{"compound": "B2 NbRu", "space_group": "Pm-3m", "method": "PBEsol", "remark": "doubtful: the cell is unstable against strain in DFT", "elastic constant C11 [GPa]": 161.2, "elastic constant C12 [GPa]": 304.4, "elastic constant C44 [GPa]": 79.22}
{"compound": "indium gallium antimonide (InGaSb2)", "space_group": "Cm", "system": "ordered Cm structure with 54% unlike-atom pairs", "method": "LDA", "ΔH_f [eV atom⁻¹]": -0.09}
{"compound": "intermetallic Co9Ag2Cu", "space_group": "Pm", "method": "PBEsol", "minimum first-shell distance around Cu [Å]": 2.426, "maximum first-shell bond length around copper [Å]": 2.825}
{"compound": "intermetallic Fe13Sn3", "space_group": "Pm-3m", "system": "5 GPa", "method": "PBE", "magnetic moment [μB/atom]": 1.69}
{"compound": "MoSSe", "space_group": "P-6m2", "system": "ε = -1.5% along [11-20], all other strain components zero", "method": "GFN1-xTB (tight binding)", "remark": "doubtful", "directional harmonic mean hole mass ⟨1/m_h*⟩⁻¹ [m0]": 1.479}
{"compound": "thorium iridium silicide (ThIr2Si2)", "space_group": "P4/nmm", "system": "biaxially strained by +3% in the (001) plane", "method": "r²SCAN", "relative change in the (001) interplanar spacing [%]": -2.766}
{"compound": "PtCu2", "space_group": "P-3m1", "method": "r²SCAN", "DOS within ~0.2 eV of E_F [states/eV per atom]": 0.351, "Fermi velocity averaged over the Fermi surface [10⁵ m/s]": 8.496}
{"compound": "yttrium indium nitride (YIn4N5)", "space_group": "R-3m", "method": "PET-MAD-S 1.6 (machine-learned potential)", "bulk elastic modulus [GPa]": 179}